Simulation summary

1. Al5W (No. 182), substitutional silicon on the tungsten site, 1 in 8: r²SCAN density of electronic states g(E) within roughly 0.4 eV on either side of the Fermi level 0.292 states/eV per atom
2. Mg2Hf2Ti (I4/mmm), Zn substituting for Mg, 1 in 10: PBEsol energy of substitution -0.15 eV
3. ZnPdLa4 (No. 124): PET-OMAD-S (machine-learned potential) elastic modulus C44 16.14 GPa, VRH Poisson's ratio 0.382, polycrystalline longitudinal elastic wave velocity vl 2.776 km/s, transverse wave speed cT in a polycrystalline solid 1.212 km/s, Debye temperature from elastic constants 133.0 K
4. Ti2GaC MAX phase (P63/mmc), Sc substituting for Ti, 1 in 16: r²SCAN density of electronic states g(E) within roughly 0.4 eV on either side of the Fermi level 0.371 states/eV per atom
5. cinnabar-type mercury selenide: GW (G0W0 from r²SCAN) calculated widest gap in the density of states around EF 1.583 eV, calculated E_gap (HOMO-LUMO) 1.583 eV [lab value: HgSe (F-43m): band gap = 0.0 eV (zero-gap material)]
6. SrCu2B2O6 (I4/mcm): HSE12s (remark: not the ground state) calculated widest gap in the density of states around EF 4.794 eV, calculated E_gap (HOMO-LUMO) 4.794 eV, maximum spin magnetic moment on a single atom 0.798 μ_B
7. Sr2Au3Ga6 (P-62m), (10-10) surface, 13.6 Å film: HSE06 work function Φ 3.33 eV
8. Ga2Mg2Ca2Sr (No. 166): PBEsol average volume per atom 27.5 Å3/atom